## La3Co2In4 (P3, #143)
SG4 results
DOS within ~0.4 eV of E_F: 0.828 states/eV per atom